ordered Hf$_{0.5}$Zr$_{0.5}$O$_2$ [Pc, no. 7], N$_\text{O}$-Sr$_\text{Hf}$ pair, polar orthorhombic phase, Hf and Zr in alternate (001) planes, charge 0, spin 1/2, on the O site with 2 Hf and 1 Zr at a mean 2.11 Å, about C1 symmetry, nucleus: Sr with 7 O at 2.34 to 2.93 Å and 1 N at 2.70 Å, part of the defect, 2.7 Å from the atom with the most spin; r2SCAN on HSE06 geometries (remark: the isotropic part lacks core polarization); isotropic HFC of ⁸⁷Sr 0.96 MHz; ⁸⁷Sr anisotropic hyperfine coupling b (A∥ = a + 2b) -0.35 MHz
tetragonal SrTiO$_3$ [I4/mcm, no. 140], Ir$_\text{Ti}$ defect, charge +2, spin 3/2, about C1 symmetry, nucleus: Sr with 12 O at 2.66 to 2.83 Å, 3.37 Å from the atom with the most spin; DD-PBE0 on HSE06 geometries (remark: some of the distortion may be the host's own; the isotropic part lacks core polarization); isotropic HFC of ⁸⁷Sr -1.03 MHz; ⁸⁷Sr anisotropic hyperfine coupling b (A∥ = a + 2b) -0.18 MHz